- the gas-phase reaction SiPh(OMe)3 + H2O → Si(OH)(OMe)3 + C6H6: transition-state theory on CCSD(T)//PBE0-D3(BJ) (remark: not checked against measurements; the barrier from the reactants' complex may be much higher) log10 of the pseudo-first-order rate constant in s⁻¹ at 100 Pa of co-reactant and 200 °C -16.2, log10 of the pseudo-first-order rate constant in s⁻¹ at 100 Pa of co-reactant and 300 °C -13.1, log10 of the pseudo-first-order rate constant in s⁻¹ at 100 Pa of co-reactant and 400 °C -10.8
- gas-phase reaction SiMe3(OMe) + NH3 → SiMe3(NH2) + MeOH: transition-state theory on PBE0-D3(BJ) (remark: not checked against measurements; the barrier from the reactants' complex may be much higher) log10 of the pseudo-first-order rate constant in s⁻¹ at 100 Pa of co-reactant and 200 °C -12.8, log10 of the pseudo-first-order rate constant in s⁻¹ at 100 Pa of co-reactant and 300 °C -10.2, log10 of the pseudo-first-order rate constant in s⁻¹ at 100 Pa of co-reactant and 400 °C -8.3
- gas-phase reaction TiMe4 + H2S → TiMe3(SH) + CH4: transition-state theory on ωB97M(2)//PBE0-D3(BJ) (remark: not checked against measurements; the barrier from the reactants' complex may be much higher) log10 of the pseudo-first-order rate constant in s⁻¹ at 100 Pa of co-reactant and 200 °C -1.9, log10 of the pseudo-first-order rate constant in s⁻¹ at 100 Pa of co-reactant and 300 °C -1.0, log10 of the pseudo-first-order rate constant in s⁻¹ at 100 Pa of co-reactant and 400 °C -0.3
- the gas-phase reaction GeMe4 + HF → GeMe3F + CH4: transition-state theory on ωB97M(2)//PBE0-D3(BJ) (remark: not checked against measurements; the barrier from the reactants' complex may be much higher) log10 of the pseudo-first-order rate constant in s⁻¹ at 100 Pa of co-reactant and 200 °C -13.3, log10 of the pseudo-first-order rate constant in s⁻¹ at 100 Pa of co-reactant and 300 °C -10.4, log10 of the pseudo-first-order rate constant in s⁻¹ at 100 Pa of co-reactant and 400 °C -8.4
- gas-phase reaction SiH3(NsBu2) + HF → SiH2F(NsBu2) + H2: transition-state theory on r2SCAN-D4//PBE0-D3(BJ) (remark: not checked against measurements; the barrier from the reactants' complex may be much higher) log10 of the pseudo-first-order rate constant in s⁻¹ at 100 Pa of co-reactant and 200 °C -7.9, log10 of the pseudo-first-order rate constant in s⁻¹ at 100 Pa of co-reactant and 300 °C -6.1, log10 of the pseudo-first-order rate constant in s⁻¹ at 100 Pa of co-reactant and 400 °C -4.9
- the gas-phase reaction Sn(tBu)(NMe2)3 + NH3 → Sn(tBu)(NH2)(NMe2)2 + HNMe2: transition-state theory on ωB97M(2)//PBE0-D3(BJ) (remark: not checked against measurements; the barrier from the reactants' complex may be much higher) log10 of the pseudo-first-order rate constant in s⁻¹ at 100 Pa of co-reactant and 200 °C -3.6, log10 of the pseudo-first-order rate constant in s⁻¹ at 100 Pa of co-reactant and 300 °C -2.6, log10 of the pseudo-first-order rate constant in s⁻¹ at 100 Pa of co-reactant and 400 °C -1.9
- gas-phase reaction GaI3 + H2O → GaI2(OH) + HI: transition-state theory on ωB97M(2)//PBE0-D3(BJ) (remark: not checked against measurements; the saddle lies below the separated products; the barrier from the reactants' complex may be much higher) log10 of the pseudo-first-order rate constant in s⁻¹ at 100 Pa of co-reactant and 200 °C -3.2, log10 of the pseudo-first-order rate constant in s⁻¹ at 100 Pa of co-reactant and 300 °C -2.1, log10 of the pseudo-first-order rate constant in s⁻¹ at 100 Pa of co-reactant and 400 °C -1.2
- gas-phase reaction SiH3Me + NH3 → SiH3(NH2) + CH4: transition-state theory on CCSD(T)//PBE0-D3(BJ) (remark: not checked against measurements; the barrier from the reactants' complex may be much higher) log10 of the pseudo-first-order rate constant in s⁻¹ at 100 Pa of co-reactant and 200 °C -20.6, log10 of the pseudo-first-order rate constant in s⁻¹ at 100 Pa of co-reactant and 300 °C -16.4, log10 of the pseudo-first-order rate constant in s⁻¹ at 100 Pa of co-reactant and 400 °C -13.5